First-principles data

Task: estimate the HSE06 on r2SCAN geometries result for a Zn atom (bonded to 4 O; 2.76 Å from the defect) at an O vacancy holding two H (charge 0; as two H on metals; the missing O was bonded to 1 Ga and 3 Zn; nearest metals Ga at 1.9 Å, Zn at 2.0 Å, Zn at 2.0 Å, Zn at 2.3 Å and Ga at 3.4 Å) in amorphous indium gallium zinc oxide with an atomic ratio of In:Ga:Zn = 1:3:6 (remark: such values missed their lab check; a learned potential made the glass).
Answer: QCC C_Q for Zn-67 37.1 MHz

Q: What does HSE06 on r2SCAN geometries give for a Zn atom (bonded to 4 O; 2.37 Å from the defect) at an O vacancy (charge 0; the missing O was bonded to 4 Zn; nearest metals Zn at 1.5 Å, Zn at 1.6 Å, Zn at 2.3 Å, Zn at 2.4 Å and Zn at 3.6 Å) in amorphous GaZnO_x (Ga/Zn = 1/5) (remark: such values missed their lab check; a learned potential made the glass)?
A: The QCC C_Q for Zn-67 is 19.0 MHz.

Q: What does r2SCAN give for a Zn atom (bonded to 4 O at 1.93 to 1.97 Å) in amorphous InGaZnO4 generated with a cooling rate of 270 K/ps (quenched structure 1, no defects) (remark: such values missed their lab check; a learned potential made the glass)?
A: The QCC C_Q for Zn-67 is 16.6 MHz and the quadrupole asymmetry parameter η is 0.28.

Task: estimate the HSE06 on r2SCAN geometries result for a Zn atom (bonded to 4 O; to 5 O without the defect; 2.65 Å from the defect) at an O vacancy holding two H (charge +2; as one H on metal and a hydroxyl; the missing O was bonded to 2 In, 1 Ga and 1 Zn; nearest metals In at 1.6 Å, Ga at 2.4 Å, In at 2.5 Å, Zn at 2.8 Å and In at 3.7 Å) in amorphous In-Ga-Zn oxide (In:Ga:Zn = 4:1:1) (remark: such values missed their lab check; a learned potential made the glass).
Answer: QCC C_Q for Zn-67 29.5 MHz

Q: What does HSE06 on r2SCAN geometries give for a Zn atom (bonded to 4 O; 3.21 Å from the defect) at interstitial H (charge -1; as H on metal; nearest metals In at 1.8 Å, In at 2.0 Å, In at 3.0 Å, Ga at 3.0 Å and Zn at 3.2 Å) in amorphous indium gallium zinc oxide with an atomic ratio of In:Ga:Zn = 2:1:2 (remark: such values missed their lab check; a learned potential made the glass; usually not the lowest form at this charge)?
A: The QCC C_Q for Zn-67 is -18.3 MHz.

Task: estimate the r2SCAN result for a Zn atom (bonded to 4 O; to 5 O without the defect; 2.21 Å from the defect) at an O vacancy holding two H (charge +2; as one H on metal and a hydroxyl; the missing O was bonded to 1 Ga and 3 Zn; nearest metals Ga at 1.7 Å, Zn at 2.1 Å, Zn at 2.2 Å, Zn at 2.7 Å and Ga at 3.0 Å) in amorphous indium gallium zinc oxide with an atomic ratio of In:Ga:Zn = 1:3:2 (remark: such values missed their lab check; a learned potential made the glass; includes a lasting rearrangement of the glass; the sign means little, as η is near 1).
Answer: QCC C_Q for Zn-67 25.2 MHz and quadrupole asymmetry parameter η 0.95

Q: What does HSE06 on r2SCAN geometries give for a Zn atom (bonded to 4 O; 3.21 Å from the defect) at interstitial H (charge +1; as a hydroxyl; nearest metals Zn at 2.2 Å, Zn at 2.3 Å, Zn at 2.4 Å, In at 2.8 Å and In at 2.9 Å) in amorphous indium gallium zinc oxide with an atomic ratio of In:Ga:Zn = 5:1:6 (remark: such values missed their lab check; a learned potential made the glass; the sign means little, as η is near 1)?
A: The QCC C_Q for Zn-67 is -23.1 MHz.

Q: What does LAK on r2SCAN geometries give for a Zn atom (bonded to 4 O; 3.26 Å from the defect) at an O vacancy holding one H (charge +1; as H on metal; the missing O was bonded to 2 In and 2 Zn; nearest metals Zn at 2.0 Å, Zn at 2.1 Å, In at 2.1 Å, In at 2.4 Å and Zn at 3.4 Å) in amorphous InZnO_x (In/Zn = 1/2) (remark: such values missed their lab check; a learned potential made the glass)?
A: The QCC C_Q for Zn-67 is 23.0 MHz.

Task: estimate the LAK on r2SCAN geometries result for a Zn atom (bonded to 4 O; 2.65 Å from the defect) at interstitial H (charge +1; as a hydroxyl; nearest metals In at 2.5 Å, Zn at 2.5 Å, Zn at 2.5 Å, Zn at 2.7 Å and In at 2.8 Å) in amorphous indium gallium zinc oxide with an atomic ratio of In:Ga:Zn = 1:1:4 (remark: such values missed their lab check; a learned potential made the glass; includes a lasting rearrangement of the glass).
Answer: QCC C_Q for Zn-67 22.7 MHz

Task: estimate the r2SCAN result for a Zn atom (bonded to 4 O; 3.76 Å from the defect) at interstitial H (charge +1; as a hydroxyl; nearest metals Zn at 2.3 Å, Zn at 2.4 Å, Zn at 2.5 Å, Zn at 2.8 Å and Zn at 3.2 Å) in amorphous GaZnO_x (Ga/Zn = 1/1) (remark: such values missed their lab check; a learned potential made the glass; the sign means little, as η is near 1).
Answer: QCC C_Q for Zn-67 -12.8 MHz and quadrupole asymmetry parameter η 0.97

Task: estimate the LAK on r2SCAN geometries result for a Zn atom (bonded to 4 O at 1.92 to 2.06 Å) in amorphous indium gallium zinc oxide with an atomic ratio of In:Ga:Zn = 1:1:2 (quenched structure 5, no defects) (remark: such values missed their lab check; a learned potential made the glass).
Answer: QCC C_Q for Zn-67 29.9 MHz

Task: estimate the r2SCAN result for a Zn atom (bonded to 5 O; to 6 O without the defect; 2.48 Å from the defect) at interstitial H (charge +1; as a hydroxyl; nearest metals Zn at 2.5 Å, In at 2.7 Å, In at 2.7 Å, In at 2.7 Å and Zn at 2.9 Å) in amorphous indium gallium zinc oxide with an atomic ratio of In:Ga:Zn = 2:1:3 (remark: such values missed their lab check; a learned potential made the glass; includes a lasting rearrangement of the glass).
Answer: QCC C_Q for Zn-67 25.1 MHz and quadrupole asymmetry parameter η 0.14

Task: estimate the HSE06 on r2SCAN geometries result for a Zn atom (bonded to 4 O; 3.92 Å from the defect) at interstitial H (charge -1; as a hydroxyl; nearest metals In at 2.3 Å, In at 2.7 Å, Zn at 2.8 Å, In at 2.8 Å and Zn at 3.0 Å) in amorphous InZnO_x (In/Zn = 1/1) (remark: such values missed their lab check; a learned potential made the glass; it may ionize in a larger cell; metals trap two of the electrons, and in HSE06 such forms are almost never as stable as charge +1; includes a lasting rearrangement of the glass).
Answer: QCC C_Q for Zn-67 -29.6 MHz

Q: What does HSE06 on r2SCAN geometries give for a Zn atom (bonded to 4 O; 3.65 Å from the defect) at an O vacancy holding two H (charge 0; as two H on metals; the missing O was bonded to 1 In, 1 Ga and 1 Zn; nearest metals Zn at 1.5 Å, Ga at 2.0 Å, In at 2.2 Å, Ga at 2.8 Å and Zn at 3.7 Å) in amorphous indium gallium zinc oxide with an atomic ratio of In:Ga:Zn = 2:1:1 (remark: such values missed their lab check; a learned potential made the glass)?
A: The QCC C_Q for Zn-67 is -39.3 MHz.

Q: What does r2SCAN give for a Zn atom (bonded to 5 O; 3.85 Å from the defect) at an O vacancy holding two H (charge +2; as one H on metal and a hydroxyl; the missing O was bonded to 1 Ga and 3 Zn; nearest metals Ga at 1.9 Å, Zn at 1.9 Å, Zn at 2.1 Å, Zn at 2.8 Å and Zn at 3.3 Å) in amorphous GaZnO_x (Ga/Zn = 1/2) (remark: such values missed their lab check; a learned potential made the glass)?
A: The QCC C_Q for Zn-67 is -23.6 MHz and the quadrupole asymmetry parameter η is 0.73.

Task: estimate the LAK on r2SCAN geometries result for a Zn atom (bonded to 4 O; 3.44 Å from the defect) at an O vacancy (charge +2; the missing O was bonded to 1 In, 1 Ga and 1 Zn; nearest metals Zn at 2.1 Å, Ga at 2.7 Å, In at 2.9 Å, Zn at 3.4 Å and Ga at 3.5 Å) in amorphous In-Ga-Zn oxide (In:Ga:Zn = 1:2:1) (remark: such values missed their lab check; a learned potential made the glass; includes a lasting rearrangement of the glass).
Answer: QCC C_Q for Zn-67 17.6 MHz